Calculated properties

Within HSE12s, Br1 I1 Pb1 in #166 (+2% biaxial strain parallel to (0001)) is found to have a theoretical band-gap energy of 2.8 eV.